First-principles data

BaSr3Pt4Te4 (C2/m), +0.5% uniaxial strain along [010] by r2SCAN => cell length a 19.39 angstrom, b-axis length 4.644 angstrom, lattice constant c 7.974 angstrom, ρ 8.578 g cm⁻³, mean nearest-neighbour distance 2.915 angstrom, minimum distance from Ba to its nearest neighbors 3.482 angstrom
Cr4BC (I422), biaxial ε∥ = +1.6%, (001) plane by r2SCAN => cell volume per atom 9.2 A^3/atom
TiNbGe2Si2 (F222) by r²SCAN+SOC => N(E) within ~0.2 eV of EF 0.274 states/eV per atom
Ti2ReIr2CoAl2 (P-4m2) by PBEsol => elastic tensor component C13 169.5 GPa, elastic tensor component C33 361.3 GPa, elastic tensor component C44 131.2 GPa, isotropic Poisson ratio (VRH) 0.282, vL (polycrystal) 5.761 km s⁻¹, S-wave velocity of the polycrystalline material 3.173 km s⁻¹
ScGa (Pnma), with the lattice vectors of ScSi by PBEsol => θD from elastic constants 395.7 K
BaAl4 (I4/mmm), biaxial ε∥ = +1.5%, (001) plane by SCAN => N(E) within ~0.2 eV of EF 0.276 states/eV per atom, strain energy 3.004 meV atom⁻¹, average in-plane stress (tensile positive) 1.450 GPa
Hf3Rh (Pm-3n) by BLYP (remark: doubtful: the cell is unstable against strain in DFT) => elastic tensor component C11 170.4 GPa, elastic tensor component C12 109.3 GPa, elastic tensor component C44 -74.71 GPa
B2 PdIn by mTASK => N(E) within ~0.2 eV of EF 0.295 states/eV per atom, Fermi velocity averaged over the Fermi surface 11.81 10⁵ m/s
ordered Ti0.75Hf0.25C (Cmmm), biaxial ε∥ = -1%, (001) plane by GFN1-xTB (tight binding) => cell volume per atom 10.2 A^3/atom
In4GaP5 (I-4) by r2SCAN => calculated min. direct gap 1.230 eV [experimental value: Ga0.2In0.8P (alloy, F-43m): band gap 1.54 eV (single crystal, 300 K, direct, absorption)]
Sc2S3 (Fddd), -1.6% strain applied along the [001] axis by PBEsol => direction-averaged hole mass mh (harmonic mean) 0.388 m₀, strain energy 1.820 meV atom⁻¹, uniaxial stress σ (positive in tension) -1.786 GPa
CeFe2Al3 (P6/mmm) by LDA+SOC (remark: not the ground state) => N(E) within ~0.2 eV of EF 1.737 states/eV per atom, maximum local spin moment 0.874 μ_B, largest magnitude of the atomic orbital moment μL 0.081 μ_B